Simulation summary

crystal	symmetry	method	result
HfRh<sub>2</sub>Au	#123	r2SCAN	density 15.29 g/cm^3; E<sub>compound</sub> − E<sub>competing</sub> phases -28 meV atom⁻¹; cohesive energy 5.92 eV atom⁻¹; D(E<sub>F</sub>) 0.67 per eV per atom
defect chalcopyrite MnGa<sub>2</sub>S<sub>4</sub>	-	r2SCAN+rVV10	ΔH<sub>f</sub> -0.9 eV atom⁻¹